Calculated properties

| Formula | Symmetry | Functional | Result |
|---|---|---|---|
| CeYCu2Si2 | P-3m1, No. 164 | DFT-r2SCAN | magnetic moment at the Ce site 0.93 μ_B |
| ScFe6In6 | Immm | DFT-r2SCAN | magnetic moment at the Sc site -0.26 μ_B |
| Fr2VBr6 | I4/mmm | r2SCAN+U+rVV10 | magnetic moment at the V site 1.09 μ_B |
| Ag2CoCr2S6 | C2/m | DFT-r2SCAN | magnetic moment at the Co site 0.05 μ_B; magnetic moment at the Cr site 2.50 μ_B |
| Bi3SiO7 | P63 | DFT-r2SCAN | magnetic moment at the Bi site 0.03 μ_B |
| NaSrCdF6 | P312, No. 149 | DFT-r2SCAN | magnetic moment at the Cd site 0.20 μ_B; magnetic moment at the F site 0.14 μ_B |
| YScSi | I4/mmm | DFT-r2SCAN | magnetic moment at the Y site 0.21 μ_B; magnetic moment at the Sc site 0.22 μ_B; magnetic moment at the Si site -0.05 μ_B |
| FeNiPd6 | P4/mmm, No. 123 | DFT-r2SCAN | magnetic moment at the Fe site 3.54 μ_B; magnetic moment at the Ni site 1.14 μ_B |
| ZrSi64 | P-43m, No. 215 | DFT-r2SCAN | magnetic moment at the Zr site 0.47 μ_B |
| KCrV2O7 | P2/c, No. 13 | r2SCAN+U | magnetic moment at the Cr site 2.38 μ_B; magnetic moment at the V site 0.06 μ_B |
| Tl3CrSb2Se6 | C2/m, No. 12 | r2SCAN+rVV10 | magnetic moment at the Cr site 2.92 μ_B |
| NaCeIn2Cl6 | C2/m, No. 12 | r2SCAN+U | magnetic moment at the Ce site 0.99 μ_B |